amorphous InGaZnO4 quenched at 3 K/ps, O atom (bonded to 1 Ga and 2 Zn; 3.39 Å from the defect) at interstitial H (charge +1; as a hydroxyl; nearest metals Ga at 2.3 Å, Zn at 2.4 Å, Zn at 2.5 Å, Ga at 2.6 Å and Zn at 3.2 Å) / r²SCAN (remark: not checked against measurements; a learned potential made the glass; without the cell's charged background, about 0.2 eV higher per unit of positive charge; with the core hole its sign may differ) / initial-state chemical shift of the O 1s binding energy from its mean in the defect-free film -0.07 eV / O 1s binding energy shift without final-state effects, relative to the same atom in the absence of the defect -0.01 eV
amorphous mixed oxide of indium, gallium and zinc in the atomic proportions 3:1:2, O atom (bonded to 1 In, 2 Ga and 1 Zn; 3.41 Å from the defect) at interstitial H (charge +1; as a hydroxyl; nearest metals Zn at 2.5 Å, Ga at 2.5 Å, In at 2.6 Å, In at 2.8 Å and In at 2.9 Å) / r²SCAN (remark: not checked against measurements; a learned potential made the glass; without the cell's charged background, about 0.2 eV higher per unit of positive charge; with the core hole its sign may differ) / initial-state chemical shift of the O 1s binding energy from its mean in the defect-free film 0.54 eV / O 1s binding energy shift without final-state effects, relative to the same atom in the absence of the defect 0.13 eV